DFT results

Within r2SCAN+rVV10, Mo(NMe2)4 adsorbed on β-Si3N4(0001) with 6.0 NH2 and 6.0 NH per nm² (coverage 0.67 per nm², intact) is found to have a closest nonbonded contact between adsorbate Mo and surface H of 3.46 Å. Within r2SCAN+rVV10, Mo(C6H6)2 on a-SiO2 with 2.1 OSiMe3 and 2.1 OH per nm² (coverage 0.69 per nm², intact) (remark: one small patch, and a learned potential made the glass; the surface is metastable, as it has a lower form) is found to have a closest nonbonded contact between adsorbate Mo and surface H of 2.81 Å and a largest change in Mo-C bond length on adsorption of 0.039 Å.